crystal & space group & case & method & remark & result \\
\hline
H3O⁺-assisted hydrolysis of the Hf–N bond of Hf(OH)3-NHHf(OH)3 (a model cluster for the oxidized hafnium nitride surface) in water & - & 3 further explicit waters, etchant at 1 mol/L, hydrolysis & LC-ωPBE-D3(BJ)/SMD//B3LYP-D4 & this method missed its lab check; the change with temperature is unreliable; the vibrations don't confirm a saddle; the metal has fewer neighbors than in many solids, so may react far more easily than its film; the metal may hold too few waters; ωB97M-V's barriers on metals are below measured ones; forms with a further bridge, which can be much lower, were left out & log10 of the Eyring rate per bond in s⁻¹ (80 °C, 1 mol/L of etchant) 4.4; log10 of the Eyring rate per bond in s⁻¹ (160 °C, 1 mol/L of etchant) 6.1 \\
adsorbate-free amorphous InGaZnO4 & - & one impact of a neutral 15 eV Ar atom, incident along the normal, aimed at a point 0.1 Å from the highest In atom, on a line that passes 1.69 Å from O at the top and 0.10 Å from In 1.2 Å below the top, slab at 0 K, depths below the host's highest atom, negative above it & r2SCAN molecular dynamics & one trajectory, not a mean; a learned potential made the glass & depth of the projectile (at 54.1 fs) -0.94 Å; depth of the projectile (at 66.8 fs) -1.46 Å; depth of the projectile (at 79.3 fs) -1.98 Å \\
a-Ga-Zn-O (cation ratio Ga:Zn = 1:2) & - & O atom (bonded to 2 Ga and 1 Zn; to 2 Ga and 2 Zn without the defect; 3.00 Å from the defect) at interstitial H (charge -1; as H on metal; nearest metals Zn at 1.6 Å, Zn at 2.0 Å, Zn at 2.4 Å, Ga at 2.5 Å and Ga at 2.9 Å) & DFT-r2SCAN & not checked against measurements; a learned potential made the glass; usually not the lowest form at this charge; includes a lasting rearrangement of the glass; without the cell's charged background, about 0.2 eV higher per unit of positive charge; with the core hole its sign may differ & initial-state O 1s binding-energy shift (relative to its element's mean in the defect-free film) -0.15 eV; initial-state O 1s binding-energy shift (relative to the same atom without the defect) -0.24 eV \\
Si(100)-(2×1):H,OH with one of each on every dimer and all OH along the same edge of the row & - & N atom (in a molecule with no bond to the surface; bonded to 2 C) of intact adsorbed 1,2,4-triazole, coverage 0.85 per nm² & HSE06 ΔSCF on r2SCAN+rVV10 geometries & the surface is metastable, as it has a lower form & core-level N 1s binding energy (from the vacuum level of the adsorbate-free surface, calibrated to one measured line) 403.82 eV \\
cubic Rh & Fm-3m, cubic & brittle cleavage along a (111) sheet of Ti solutes occupying Rh lattice sites, 4.0 Ti per nm² or 1 per 4 primitive cells of the plane, neutral cell, cut between atomic planes 2.19 Å apart & PBEsol on rescaled r2SCAN geometries & not checked against measurements; may be of another magnetic state & change in the rigid work of separation per Ti atom (from the pure crystal's) 0.34 eV; peak traction (in rigid separation, estimated at r2SCAN's peak opening) 37.6 GPa; relative change in the peak traction (from the pure crystal's, estimated at r2SCAN's peak opening) -0.6 % \\
bare, unpassivated (-111) surface of the monoclinic polymorph of ZrO2 & - & surface Zr atom (bonded to 6 O, and to Cl of the adsorbate; 1.1 Å below the adsorbate-free surface's top heavy atom; one of 2 alike) beside intact adsorbed AlCl3, coverage 0.75 per nm² & PBEsol ΔSCF on r2SCAN+rVV10 geometries & its lab check passed, but had no case like this; its calibration, in a metal, may not carry over; at best metastable, as a reacted form is lower; less sure for a transition metal in a compound & core-level Zr 3d5/2 binding energy (from the vacuum level of the adsorbate-free surface, calibrated to one measured line) 186.55 eV \\
4H-SiC & - & vanadium incorporated on the Si sublattice neighboring H in an interstitial position, 4H polytype, charge -2, spin 1, on the quasi-cubic site of Si, about Cs symmetry, nucleus: H with 1 V at 1.70 Å and 3 Si at 1.86 to 1.87 Å, part of the defect, 1.7 Å from the atom with the most spin & r2SCAN on HSE06 geometries & - & isotropic ¹H hyperfine coupling a -15.5 MHz; axial ¹H hyperfine coupling b (A∥ = a + 2b) 13.4 MHz; net spin on the atom (in its Voronoi cell) 0.059 electrons \\
exchange reaction SiH2I2(g) + Al(C2H5)3(g) → SiH2ICH2CH3(g) + Al(C2H5)2I(g) & - & - & ωB97M-V//ωB97X-D3(BJ) & not checked against measurements & activation enthalpy at 298 K (from separated reactants, singlet path) 49.6 kJ/mol \\